Computed values

Neutral Ni on the Fe site (Ni<sub>Fe</sub>) in Sr<sub>2</sub>FeNiO<sub>6</sub> (strontium iron nickel oxide) (Fm-3m) (periodic cell with 40 atoms) was studied in vdW-DF (remark: doubtful), where its spin polarisation near the Fermi level equals -24.34 % and its total spin magnetic moment of the cell equals 13.24 μ_B.